Simulation summary

At the MACE-MPA-0 (machine-learned potential) level, GeZrO3 (P4mm) shows an atomic volume of 14.6 Å^3/atom.
At the rev-vdW-DF2 level, HfTe2 (hafnium(IV) telluride) (P-3m1) (-2% biaxial strain parallel to (0001)) shows an atomic volume of 30.3 Å^3/atom.
According to PET-OMAD-S (machine-learned potential), Sr3SiS (P3m1) has an atomic volume of 33.0 Å^3/atom.
According to PET-OMat-S (machine-learned potential), NiRu3 (Cmc2_1) (-1% uniaxial deformation along [001]) has an atomic volume of 13.1 Å^3/atom.
According to PBEsol, ZrMoGeSi3 (Amm2) (-1.5% uniaxial strain along [100]) has an atomic volume of 14.9 Å^3/atom.
At the PBE level, CrWO6 (P4mm) (remark: doubtful) shows an atomic volume of 14.2 Å^3/atom.
At the Stillinger-Weber (force field) level, HgCdSTe (P3m1) (+1% uniaxial deformation along [0001]) shows an atomic volume of 29.2 Å^3/atom.
At the PET-MAD-S 1.6 (machine-learned potential) level, GaSc4YN6 (Cmmm) (+1.6% biaxial strain parallel to (010)) shows an atomic volume of 11.9 Å^3/atom.